DFT results

Within DFT (r2SCAN), Cs3ClF6 (space group Immm) is found to have a distance between the nearest chlorine and fluorine atoms of 1.81 Å and a distance between the nearest cesium and fluorine atoms of 2.83 Å.